DFT results

Zr2CoPt [Pmc2_1, no. 26] | SG4 | computed VBM–CBM gap: 0.0 eV
WFe4Al [F-43m, no. 216], Sn at the Al position, on 1 of 4 sublattice sites | r2SCAN | energy of substitution: 1.0 eV
HfSHBr, atomically thin sheet | LDA (remark: doubtful) | valence band maximum below the vacuum level: 6.7 eV
MnCr2TeO8 [Cmmm, no. 65] | r2SCAN (remark: not the ground state) | density of states within about 0.4 eV of the Fermi energy: 0.197 states/eV per atom | maximum local spin moment: 2.904 μB
Cs4Sb2O5 [Cm, no. 8], neutral Sb monovacancy (site 2 of 2), 44-atom supercell, referenced to the pure elements | r2SCAN | formation energy E_f: 7.0 eV
BaAlSnH, thin (11-20)-oriented layer, film thickness ~11 Å, plane indexed on the ordered lattice, I replacing the outermost H atoms | HSE06 | computed VBM–CBM gap: 0.8 eV
polar orthorhombic ZrO2, Re at the Zr position, on 1 of 8 sublattice sites | r2SCAN+rVV10 | total magnetization of the cell: 3 μB
Mg3N2(10-10) [P6_3/mmc, no. 194], 6.0 Å thick layer | HSE12 (remark: doubtful: it includes the strain energy of another functional's geometry) | surface energy σ: 1.4 J m⁻²
La2Pt6Zn, thin (0001)-oriented layer, film thickness ~12 Å, plane indexed on the ordered lattice, Pd replacing the outermost Pt atoms | PBEsol | computed VBM–CBM gap: 0.0 eV
Li2CaBr4 [C2/m, no. 12] | PBEsol (remark: doubtful) | polycrystalline longitudinal elastic wave velocity vl: 2.099 km s⁻¹ | polycrystalline transverse sound velocity: 1.175 km s⁻¹ | Debye characteristic temperature from elastic data: 128.6 K
Nb3Si2 [P4/mbm, no. 127], Cd at the Si position, on 1 of 12 sublattice sites | r2SCAN+D3(BJ)-ATM | density of states within about 0.4 eV of the Fermi energy: 0.499 states/eV per atom
Y4CTe2 [C2/m], (001) surface, 21.8 Å film | r2SCAN | avg. NN distance rNN: 2.640 Å | slab thickness between the outermost nuclei: 19.52 Å | shortest interatomic distance: 2.324 Å
hexagonal Co3N | SCAN+rVV10 | density of states within about 0.4 eV of the Fermi energy: 0.918 states/eV per atom | spin polarisation near the Fermi level: -62.34 % | maximum local spin moment: 1.254 μB
RuRh2Pd(11-20) [R-3m, no. 166], 8.0 Å thick layer | optB86b-vdW | density of states within about 0.2 eV of the Fermi energy: 1.384 states/eV per atom
Hf4Bi5Sb3 [Fmm2, no. 42] | r2SCAN+SOC | volume per atom: 26 A^3/atom
Hf2ZrSSe3Te2 [Cm, no. 8] | r2SCAN+D3(BJ) | ΔH_mix relative to Hf3SSe3Te2 (Cm) and Zr3SSe3Te2 (Cm): -0.515 meV per atom